Calculated properties

rhombohedral GeSi13 (R3m), +3.6% biaxial strain in the (0001) plane | PET-OMat-S (machine-learned potential) | energy relative to the unstrained cell 31.87 meV/atom | mean in-plane stress, positive in tension 6.429 GPa
rhombohedral InGa2AlO6 (R3), +1.5% uniaxial strain along [0001], other dimensions held | SevenNet-0 (machine-learned potential) | energy relative to the unstrained cell 1.988 meV/atom | uniaxial stress, positive in tension 4.048 GPa